Compound	Space group	System	Method	Theoretical minimum direct band gap [eV]	observed
21R-SiC	R3m	+4.5% shear strain between [1-100] and [11-20]	DFT (r2SCAN)	3.236	unstrained SiC (cubic, F-43m): smallest direct gap = 6.0 eV (300 K)
monoclinic C$_{5}$H$_{10}$N$_{2}$Se$_{2}$	C2/c	-	HSE06+D3	3.741	-
triclinic HgGaCl$_{4}$	P-1	at p = 1 GPa	GW (G₀W₀@r2SCAN)	5.207	-
tetragonal K$_{4}$Cd$_{4}$As$_{2}$BiSb	I4mm	-	HSEsol	0.478	-